{"formula": "C10H11NO2S", "sg": "P-1", "xc": "r2SCAN+rVV10", "mean atoms-in-molecules (AIM) basin volume for C [Å³]": 9.5, "mean atoms-in-molecules (AIM) basin volume for H [Å³]": 6.2, "mean atoms-in-molecules (AIM) basin volume for O [Å³]": 18.0, "mean atoms-in-molecules (AIM) basin volume for N [Å³]": 11.1, "mean atoms-in-molecules (AIM) basin volume for S [Å³]": 24.9}